DFT results

Formula & Case & Theory & Remark & Result \\
\hline
non-crystalline SiO2 & one N2 molecule, at one cell's bottleneck, in a ring of 9 Si and 9 O atoms, centred 2.58 Å from the nearest atom of the undisturbed glass, closest contact N to O 2.75 Å, at the transition state & r²SCAN+rVV10 & a learned potential made the glass & guest harm. vib. freq. (highest, glass fixed) 2500 cm-1; ω_harm of the guest (2nd highest mode, fixed host) 200 cm-1; 3rd highest harmonic frequency of the guest (host atoms fixed) 170 cm-1; ω_harm of the guest (4th highest mode, fixed host) 100 cm-1; ω_harm of the guest (5th highest mode, fixed host) 70 cm-1 \\
amorphous InGaZnO4 (a-InGaZnO4) & O atom (bonded to 1 Ga and 2 Zn; 3.72 Å from the defect) at interstitial H (charge -1; as a hydroxyl; nearest metals Zn at 2.4 Å, Ga at 2.5 Å, Ga at 2.7 Å, Zn at 2.9 Å and Zn at 2.9 Å) & HSE06 on r²SCAN geometries & such values missed their lab check; a learned potential made the glass; it may ionize in a larger cell; metals trap two of the electrons, and in HSE06 such forms are almost never as stable as charge +1 & ¹⁷O NMR quadrupolar coupling parameter C_Q 5.11 MHz \\